Q: What does DFT (r2SCAN) give for B1 zinc oxide (-0.75% uniaxial strain along [001])?
A: The energy relative to the unstrained cell is 0.243 meV/atom and the uniaxial stress, positive in tension is -1.050 GPa.

Task: estimate the DFT (r2SCAN) result for the strontium selenide Sr<sub>2</sub>Se<sub>3</sub> (space group I4<sub>1</sub>md).
Answer: volume 28.5 Å³/atom